Computed values

According to r2SCAN+U, monoclinic Mg2Cd5FeSn4O16 (C2, No. 5) has a shear modulus of elasticity of 48 GPa and an E of 128 GPa. According to r2SCAN+U, monoclinic Mg6Ni3Fe2O12 (C2, No. 5) has a shear modulus of elasticity of 112 GPa and an E of 275 GPa. At the r²SCAN level, tetragonal La3Mn2N6 (I4/mmm, No. 139) shows a shear modulus of elasticity of 77 GPa and an E of 199 GPa. According to r2SCAN+U, rhombohedral Ni2Fe3GaO8 (R3m, No. 160) has a shear modulus of elasticity of 61 GPa and an E of 166 GPa. According to r2SCAN+U, trigonal LiMnOF (P3m1, No. 156) has a shear modulus of elasticity of 18 GPa and an E of 51 GPa. According to r²SCAN, monoclinic rubidium metaphosphate (C2/c, No. 15) has a shear modulus of elasticity of 15 GPa and an E of 39 GPa. At the r2SCAN+U level, LiCuO2 (C2/m) shows a shear modulus of elasticity of 49 GPa and an E of 126 GPa. According to r²SCAN, orthorhombic MnFe3Al8 (C222, No. 21) has a shear modulus of elasticity of 68.8 GPa and an E of 170 GPa.